Computed values

- amorphous In-Zn-O with In:Zn = 5:1, O atom (bonded to 3 In and 1 Zn; 2.65 Å from the defect) at an O vacancy (charge +2; the missing O was bonded to 3 In and 1 Zn; nearest metals In at 2.2 Å, In at 2.3 Å, Zn at 2.7 Å, In at 2.7 Å and In at 3.4 Å): r2SCAN (remark: such values missed their lab check; a learned potential made the glass) quadrupole coupling C_Q of ¹⁷O 1.98 MHz, field-gradient asymmetry η 0.49
- amorphous Ga-Zn-O with Ga:Zn = 2:1, O atom (bonded to 1 Ga and 3 Zn; 3.44 Å from the defect) at an O vacancy holding two H (charge +2; as one H on metal and a hydroxyl; the missing O was bonded to 2 Ga and 1 Zn; nearest metals Zn at 1.7 Å, Ga at 1.8 Å, Ga at 3.1 Å, Ga at 3.3 Å and Ga at 3.3 Å): LAK on r2SCAN geometries (remark: such values missed their lab check; a learned potential made the glass; includes a lasting rearrangement of the glass; the sign means little, as η is near 1) quadrupole coupling C_Q of ¹⁷O 1.59 MHz
- amorphous In-Ga oxide (In:Ga = 3:1), O atom (bonded to 3 In and 1 Ga at 1.92 to 2.49 Å), defect-free, quenched sample 8: r2SCAN (remark: such values missed their lab check; a learned potential made the glass) quadrupole coupling C_Q of ¹⁷O 2.70 MHz, field-gradient asymmetry η 0.83
- amorphous oxide with a metal composition of In:Ga:Zn = 5:1:3, O atom (bonded to 2 In and 2 Zn; 3.08 Å from the defect) at an O vacancy holding one H (charge -1; as H on metal; the missing O was bonded to 2 In, 1 Ga and 1 Zn; nearest metals Ga at 1.8 Å, In at 2.1 Å, In at 2.2 Å, Zn at 2.2 Å and In at 3.5 Å): HSE06 on r2SCAN geometries (remark: such values missed their lab check; a learned potential made the glass; it may ionize in a larger cell; metals trap two of the electrons, and in HSE06 such forms are almost never as stable as charge +1) quadrupole coupling C_Q of ¹⁷O 1.04 MHz
- amorphous In-Ga-O with In:Ga = 2:1, O atom (bonded to 2 In and 2 Ga; 2.72 Å from the defect) at an O vacancy (charge 0; the missing O was bonded to 2 In and 2 Ga; nearest metals Ga at 1.6 Å, In at 2.1 Å, Ga at 2.2 Å, In at 2.4 Å and Ga at 3.4 Å): HSE06 on r2SCAN geometries (remark: such values missed their lab check; a learned potential made the glass; the structure isn't a minimum in HSE06) quadrupole coupling C_Q of ¹⁷O 4.65 MHz
- amorphous Ga-Zn-O with Ga:Zn = 5:1, O atom (bonded to 2 Ga and 1 Zn; 3.00 Å from the defect) at interstitial H (charge +1; as a hydroxyl; nearest metals Ga at 2.4 Å, Ga at 2.5 Å, Ga at 2.7 Å, Ga at 3.1 Å and Ga at 3.4 Å): HSE06 on r2SCAN geometries (remark: such values missed their lab check; a learned potential made the glass; includes a lasting rearrangement of the glass) quadrupole coupling C_Q of ¹⁷O 4.77 MHz
- amorphous In-Zn oxide (In:Zn = 1:1), O atom (neighbours Zn at 2.03 Å (which has 4 O), In at 2.18 Å (4 O), In at 2.42 Å (5 O), In at 2.42 Å (6 O); 2.07 Å from the defect) at an O vacancy (charge +2; the missing O was bonded to 1 In and 2 Zn; nearest metals Zn at 2.0 Å, Zn at 2.1 Å, In at 2.2 Å, Zn at 3.4 Å and Zn at 3.6 Å): LAK on r2SCAN geometries (remark: such values missed their lab check; a learned potential made the glass) quadrupole coupling C_Q of ¹⁷O 3.91 MHz, field-gradient asymmetry η 0.73
- amorphous In-Ga-Zn oxide (In:Ga:Zn = 2:1:2), O atom (bonded to 3 In and 1 Zn; 3.02 Å from the defect) at an O vacancy (charge 0; the missing O was bonded to 1 In and 3 Zn; nearest metals Zn at 1.5 Å, In at 1.9 Å, Zn at 2.3 Å, Zn at 2.5 Å and Zn at 3.7 Å): r2SCAN (remark: such values missed their lab check; a learned potential made the glass) quadrupole coupling C_Q of ¹⁷O 1.12 MHz, field-gradient asymmetry η 0.48
- amorphous In-Ga oxide (In:Ga = 1:1), O atom (bonded to 1 In and 2 Ga; 3.99 Å from the defect) at interstitial H (charge +1; as a hydroxyl; nearest metals In at 2.4 Å, Ga at 2.4 Å, Ga at 2.5 Å, In at 2.6 Å and In at 3.8 Å): r2SCAN (remark: such values missed their lab check; a learned potential made the glass) quadrupole coupling C_Q of ¹⁷O 6.10 MHz, field-gradient asymmetry η 0.26
- amorphous In-Ga-O with In:Ga = 1:2, O atom (bonded to 2 In and 1 Ga; 2.77 Å from the defect) at an O vacancy (charge 0; the missing O was bonded to 2 In and 1 Ga; nearest metals Ga at 1.6 Å, In at 1.7 Å, In at 2.7 Å, In at 2.9 Å and Ga at 3.4 Å): LAK on r2SCAN geometries (remark: such values missed their lab check; a learned potential made the glass; the sign means little, as η is near 1) quadrupole coupling C_Q of ¹⁷O 5.14 MHz
- amorphous In-Ga-Zn oxide (In:Ga:Zn = 1:3:2), O atom (bonded to 1 In, 1 Ga and 1 Zn at 1.83 to 2.06 Å), defect-free, quenched sample 6: r2SCAN (remark: such values missed their lab check; a learned potential made the glass) quadrupole coupling C_Q of ¹⁷O 5.99 MHz, field-gradient asymmetry η 0.51
- amorphous In-Ga-Zn oxide (In:Ga:Zn = 3:1:1), O atom (bonded to 2 In, 1 Ga and 1 Zn; 3.11 Å from the defect) at an O vacancy (charge 0; the missing O was bonded to 2 In and 2 Zn; nearest metals Zn at 1.4 Å, Zn at 1.5 Å, In at 2.4 Å, In at 2.6 Å and Zn at 3.6 Å): LAK on r2SCAN geometries (remark: such values missed their lab check; a learned potential made the glass) quadrupole coupling C_Q of ¹⁷O 2.67 MHz
- amorphous oxide with a metal composition of In:Ga:Zn = 2:3:1, O atom (bonded to 3 Ga; 3.60 Å from the defect) at interstitial H (charge -1; as a hydroxyl; nearest metals In at 2.3 Å, Ga at 2.5 Å, Ga at 2.6 Å, Ga at 2.7 Å and Zn at 3.0 Å): HSE06 on r2SCAN geometries (remark: such values missed their lab check; a learned potential made the glass; metals trap two of the electrons, and in HSE06 such forms are almost never as stable as charge +1; includes a lasting rearrangement of the glass) quadrupole coupling C_Q of ¹⁷O 4.77 MHz
- amorphous In-Ga-Zn oxide (In:Ga:Zn = 1:1:2), O atom (bonded to 3 In; 3.56 Å from the defect) at interstitial H (charge -1; as a hydroxyl; nearest metals Zn at 2.5 Å, Zn at 2.6 Å, Zn at 2.6 Å, Zn at 2.6 Å and In at 2.7 Å): LAK on r2SCAN geometries (remark: such values missed their lab check; a learned potential made the glass; it may ionize in a larger cell; metals trap two of the electrons, and in HSE06 such forms are almost never as stable as charge +1; includes a lasting rearrangement of the glass) quadrupole coupling C_Q of ¹⁷O 4.37 MHz
- amorphous oxide with a metal composition of In:Ga:Zn = 2:1:3, O atom (bonded to 3 In and 1 Zn; 3.28 Å from the defect) at an O vacancy (charge 0; the missing O was bonded to 2 In, 1 Ga and 1 Zn; nearest metals In at 2.3 Å, In at 2.4 Å, Zn at 2.5 Å, Ga at 3.0 Å and Zn at 3.2 Å): r2SCAN (remark: such values missed their lab check; a learned potential made the glass) quadrupole coupling C_Q of ¹⁷O 2.67 MHz, field-gradient asymmetry η 0.58
- amorphous Ga-Zn oxide (Ga:Zn = 1:2), O atom (bonded to 2 Ga and 1 Zn; to 2 Ga and 2 Zn without the defect; 3.00 Å from the defect) at an O vacancy with one H 3.9 Å away (charge -1; as H on metal; the missing O was bonded to 1 Ga and 3 Zn; the metals nearest to the vacant site are Zn at 1.5 Å, Zn at 1.6 Å, Zn at 1.8 Å, Zn at 2.0 Å and Zn at 3.3 Å): r2SCAN (remark: such values missed their lab check; a learned potential made the glass; metals trap two of the electrons, and in HSE06 such forms are almost never as stable as charge +1) quadrupole coupling C_Q of ¹⁷O 4.73 MHz, field-gradient asymmetry η 0.40